At the r2SCANh level, PdTiTa$_{2}$(PO$_{4}$)$_{6}$ in R3, #146 shows a calculated minimum vertical gap between the valence and conduction bands of 3.21 eV, a calculated electronic band gap E$_{g}$ with SOC included of 3.18 eV, a density of 3.97 g/cm³ and an energy relative to the most stable decomposition products of -2 meV/atom.